Calculated properties

Compound, Symmetry, System, Method, Remark, Energy of substitution [eV]
YSc3InN5, R3m, "S substituting for N (site 5 of 5), 1 in 20", LDA, doubtful: it includes the strain energy of another functional's geometry, 1.08